Calculated properties

compound & case & method & remark & result \\
\hline
non-crystalline Si3N4 with 4.3 surface NH2 and 4.3 surface NH per square nanometer & diethyl disulfide adsorbed, 1.16 nm² surface unit cell, gas-phase pressure of 10 Pa & transition-state theory on optB88-vdW//r2SCAN+rVV10 & not checked against measurements; one patch of a glass that a learned potential made; the slab has a lower form & base-10 logarithm of the equilibrium fractional coverage of the intact adsorbate at 250 °C, without reactions -5.4 \\
amorphous SiO2 film surface with an areal OH density of 4.1/nm² & MoCl5 adsorbed on a full inhibitor layer of benzotriazole (bound by benzotriazole + OH* → C6H4N3* + H2O; 2.1 per nm²), 1.45 nm² surface unit cell, gas-phase pressure of 10 Pa & transition-state theory on rev-vdW-DF2//r2SCAN+rVV10 & not checked against measurements; one patch of a glass that a learned potential made; the slab has a lower form; with estimated vibrations & base-10 logarithm of the equilibrium fractional coverage of the intact adsorbate at 400 °C, without reactions -7.8 \\